r2SCAN molecular dynamics run on a-HfO₂ carrying 6.7 OH nm⁻², 5.0 nm⁻² of which were then replaced by F, recoil ejection of HfF from the surface, kick along the outward normal to the group HfF as a whole, which has 3 Hf-O and 2 Hf-F bonds to the surface and whose Hf lies 1.91 Å below the highest atom, 1.19 nm² cell at 0 K, one trajectory after a recoil of 17.33 eV, the departing fragment being the kicked atoms with any ligands that hung on them, less any that have broken away (remark: a learned potential made the glass) finished: magnetic moment within the departing fragment's atomic spheres at 170.8 fs = 0.00 Bohr magnetons, magnetic moment within the departing fragment's atomic spheres at 218.8 fs = 0.01 Bohr magnetons